Compound	Symmetry	Case	Functional	Result
Mn6V3Nb	P4/mmm	double counting: fixed, bands: r2scan, kelvin: 600	r2SCAN+DMFT at 600 K with a fixed double counting, paramagnetic	paramagnet's gap by DMFT 0.0 eV; paramagnet's largest lasting local moment along one axis by DMFT 0.77 μB; largest instantaneous local moment along one axis by DMFT 2.17 μB
Fe2Ca3B4C4AsP	Aea2	double counting: fixed, bands: pbesol, kelvin: 600	PBEsol+DMFT at 600 K with a fixed double counting, paramagnetic	paramagnet's gap by DMFT 0.0 eV; mass enhancement by DMFT 1.98; electronic heat capacity coefficient γ by DMFT, per formula unit 14.9 mJ/(mol K²); paramagnet's largest lasting local moment along one axis by DMFT 0.82 μB; largest instantaneous local moment along one axis by DMFT 1.97 μB
CoLiN	Pnma	double counting: following, bands: pbesol, kelvin: 600	PBEsol+DMFT at 600 K, paramagnetic	paramagnet's gap by DMFT 0.0 eV; mass enhancement by DMFT 1.45; electronic heat capacity coefficient γ by DMFT, per formula unit 6.4 mJ/(mol K²); paramagnet's largest lasting local moment along one axis by DMFT 0.28 μB; largest instantaneous local moment along one axis by DMFT 1.60 μB
Sc3NbFe4Co2Be2	Cm	double counting: fixed, bands: pbesol, kelvin: 600	PBEsol+DMFT at 600 K with a fixed double counting, paramagnetic	paramagnet's gap by DMFT 0.0 eV; mass enhancement by DMFT 2.15; electronic heat capacity coefficient γ by DMFT, per formula unit 125.6 mJ/(mol K²); paramagnet's largest lasting local moment along one axis by DMFT 1.01 μB; largest instantaneous local moment along one axis by DMFT 1.99 μB
Pd6RhCoY8Sb8	F-43m	double counting: fixed, bands: pbesol, kelvin: 600	PBEsol+DMFT at 600 K with a fixed double counting, paramagnetic	paramagnet's gap by DMFT 0.0 eV; mass enhancement by DMFT 1.70; electronic heat capacity coefficient γ by DMFT, per formula unit 53.9 mJ/(mol K²); paramagnet's largest lasting local moment along one axis by DMFT 0.94 μB; largest instantaneous local moment along one axis by DMFT 1.49 μB
FePd2Au	P4/mmm	double counting: fixed, bands: r2scan, kelvin: 600	r2SCAN+DMFT at 600 K with a fixed double counting, paramagnetic	paramagnet's gap by DMFT 0.0 eV; paramagnet's largest lasting local moment along one axis by DMFT 2.99 μB; largest instantaneous local moment along one axis by DMFT 3.10 μB
GeV2N4	Fd-3m	double counting: fixed, bands: pbesol, kelvin: 600	PBEsol+DMFT at 600 K with a fixed double counting, paramagnetic	paramagnet's gap by DMFT 0.0 eV; mass enhancement by DMFT 1.46; electronic heat capacity coefficient γ by DMFT, per formula unit 19.7 mJ/(mol K²); paramagnet's largest lasting local moment along one axis by DMFT 0.36 μB; largest instantaneous local moment along one axis by DMFT 1.67 μB
Co2MgY	Pmma	double counting: fixed, bands: pbesol, kelvin: 600	PBEsol+DMFT at 600 K with a fixed double counting, paramagnetic	paramagnet's gap by DMFT 0.0 eV; mass enhancement by DMFT 2.15; electronic heat capacity coefficient γ by DMFT, per formula unit 56.4 mJ/(mol K²); paramagnet's largest lasting local moment along one axis by DMFT 0.79 μB; largest instantaneous local moment along one axis by DMFT 1.58 μB
CrLiO3	R3c	double counting: following, bands: pbesol, kelvin: 600	PBEsol+DMFT at 600 K, paramagnetic	paramagnet's gap by DMFT 0.0 eV; mass enhancement by DMFT 1.68; electronic heat capacity coefficient γ by DMFT, per formula unit 23.7 mJ/(mol K²); paramagnet's largest lasting local moment along one axis by DMFT 0.71 μB; largest instantaneous local moment along one axis by DMFT 1.83 μB
Pd2V	Immm	double counting: fixed, bands: r2scan, kelvin: 600	r2SCAN+DMFT at 600 K with a fixed double counting, paramagnetic	paramagnet's gap by DMFT 0.0 eV; mass enhancement by DMFT 1.40; paramagnet's largest lasting local moment along one axis by DMFT 0.50 μB; largest instantaneous local moment along one axis by DMFT 2.03 μB
SnMn3Nb2	P6_3/mmc	double counting: fixed, bands: r2scan, kelvin: 600	r2SCAN+DMFT at 600 K with a fixed double counting, paramagnetic	paramagnet's gap by DMFT 0.0 eV; paramagnet's largest lasting local moment along one axis by DMFT 0.86 μB; largest instantaneous local moment along one axis by DMFT 2.12 μB
Ni2CoSe6	Pbca	double counting: fixed, bands: r2scan, kelvin: 600	r2SCAN+DMFT at 600 K with a fixed double counting, paramagnetic	paramagnet's gap by DMFT 0.0 eV; paramagnet's largest lasting local moment along one axis by DMFT 0.60 μB; largest instantaneous local moment along one axis by DMFT 1.46 μB